{"formula": "NO₃Sr₂Ta", "sg": "Imm2", "xc": "DFT-r2SCAN", "theoretical smallest valence-to-conduction band separation at the same k-point [eV]": 1.99}
{"formula": "CO₄Th", "sg": "Pmma", "xc": "r2SCAN+rVV10", "theoretical bandgap energy [eV]": 4.3}
{"formula": "CoIr₂", "sg": "P-6m2", "xc": "DFT-r2SCAN", "formation energy per atom [eV atom⁻¹]": 0.0}
{"formula": "ordered Li₄Mg₁.₅Zn₁.₅S₅", "sg": "Pmm2", "case": "(1 0 0)-oriented surface", "xc": "DFT-r2SCAN", "surface energy [J/m2]": 0.6}
{"formula": "GeIrMgRh₂Sn", "sg": "Pnma", "case": "(1 0 3)-oriented surface", "xc": "DFT-r2SCAN", "surface energy [J/m2]": 1.5}
{"formula": "Mg₃OSi", "sg": "P4/mbm", "xc": "r2SCAN+rVV10", "volumetric mass density [g/cm³]": 2.66, "energy relative to competing phases [meV atom⁻¹]": 196, "E_coh [eV atom⁻¹]": 3.76, "N(E_F) [per eV per atom]": 0.03}
{"formula": "CdIn₂N₄Sn", "sg": "I-42m", "xc": "HSE06+D3", "total magnetic moment per atom [μ_B/atom]": 0.0}
{"formula": "Ru₄Sc₂SnTe", "sg": "P4/mmm", "xc": "DFT-r2SCAN", "cell volume per atom [Å^3/atom]": 16}
{"formula": "BeO₉Si₄", "sg": "P4₂", "xc": "DFT-HSE06", "theoretical smallest valence-to-conduction band separation at the same k-point [eV]": 7.29}
{"formula": "CaHfN2", "sg": "R-3m", "xc": "DFT-r2SCAN", "volumetric mass density [g/cm³]": 7.89, "energy relative to competing phases [meV atom⁻¹]": -187, "E_coh [eV atom⁻¹]": 6.35}
{"formula": "Na2PbSn(SO4)3", "sg": "P213", "xc": "DFT-HSE06", "theoretical bandgap energy [eV]": 5.6}
{"formula": "Ag3(SO4)4", "sg": "P-1", "xc": "DFT-r2SCAN", "B_0 [GPa]": 16}
{"formula": "Ag₄₇RhS₂₄", "sg": "Amm2", "xc": "r2SCANh", "theoretical bandgap energy [eV]": 1.2}
{"formula": "AuPt₇Zr₂", "sg": "C2/m", "case": "(0 0 1)-oriented surface", "xc": "DFT-r2SCAN", "work function [eV]": 5.2}
{"formula": "Sr8Zn15SiP16", "sg": "P3m1", "xc": "LAK", "volumetric mass density [g/cm³]": 4.32, "energy relative to competing phases [meV atom⁻¹]": 62, "N(E_F) [per eV per atom]": 0.10}
{"formula": "As₅Li₆O₂₄SbZn₆", "sg": "P1", "case": "neutral V_O defect, O-rich growth conditions", "xc": "DFT-r2SCAN", "defect formation enthalpy ΔH_f [eV]": 2.2}